Computed values

At the r2SCAN level, Os₃PuB₂ (P6/mmm) shows a volume per atom of 13.3 Å³/atom.